We ran DFT-r2SCAN on a defect pair of a substitutional silicon impurity at the aluminum site and a substitutional hafnium impurity at the aluminum site in alpha-aluminum oxide (ground-state configuration in each charge state) (remark: the pair may not be bound; not checked against measurements) and found that its relaxation volume (charge +2, Fermi level at the valence band top) is 8.8 Å³, its relaxation volume (charge +2, Fermi level at the conduction band bottom) is 24.7 Å³, its slope of the formation energy with tensile biaxial strain in the (001) plane (charge +2, Fermi level at the valence band top) is -72 meV/%, its slope of the formation energy with tensile strain under uniaxial stress along [100] (charge +2, Fermi level at the valence band top, minimum over orientations) is -43 meV/% and its slope of the formation energy with tensile strain under uniaxial stress along [100] (charge +2, Fermi level at the valence band top, maximum over orientations) is -12 meV/%.
We ran DD-r2SCAN on a defect pair of a substitutional yttrium impurity at the zirconium site and a substitutional titanium impurity at the zirconium site in monoclinic zirconium dioxide (ground-state configuration in each charge state) (remark: the pair may not be bound; not checked against measurements) and found that its relaxation volume (charge -2, Fermi level at the valence band top) is 6.7 Å³ and its relaxation volume (charge -2, Fermi level at the conduction band bottom) is 6.1 Å³.